TASK on r2SCAN geometries predicts that CdTe (F-43m) with Cu on 3.12% of the Cd sites (4.5×10²⁰ cm⁻³) (periodic array of neutral dopants, at the undoped r2SCAN+rVV10 lattice, no spin-orbit coupling) (remark: not checked against measurements) has a mean energy of the minority-spin Cu d level in the valence band (above the valence band edge) of -0.18 eV, a bottom of the minority-spin Cu d level in the valence band (above the valence band edge) of -0.50 eV, a top of the minority-spin Cu d level in the valence band (above the valence band edge) of -0.09 eV, a filling of the minority-spin Cu d level in the valence band of 88 % and a share on Cu of the minority-spin Cu d level in the valence band of 35 %.